DFT results

rev-vdW-DF2//r2SCAN+rVV10 predicts that the reaction O-H* + Ru(acac)2(CO)2 → O-Ru(acac)(CO)2* + Hacac (Ru(acac)2(CO)2 = bis(acetylacetonato)dicarbonylruthenium) at a full inhibitor layer of (dimethylamino)trimethylsilane (bound by SiMe3(NMe2) + H* → SiC3H9* + C2H7N; 2.8 per nm²), less one molecule per cell, on amorphous SiO2 with 4.1 OH per nm² (1.45 nm² cell) (remark: not checked against measurements; one patch of a glass that a learned potential made; the slab has a lower form; the top may be a constrained point on the way into the layer) has a transition-state energy (relative to the separated reactants) of 1.03 eV and a shift of the transition-state energy by the inhibitor (inhibited less uninhibited surface, each at its best site) of 1.17 eV.